First-principles data

clean InN(10-10), reaction Ga(C2H5)3(g) → Ga(C2H5)2* + C2H5* (dissociative adsorption; Ga(C2H5)2 goes to the N atom and C2H5 to the In atom) at two top atoms that face each other across a trough (bare In and bare N), 1.61 nm² cell; rev-vdW-DF2//r²SCAN+rVV10 (remark: not checked against measurements); precursor-state adsorption energy before reaction (negative = bound): -1.80 eV; product energy referenced to the separated reactants: -2.08 eV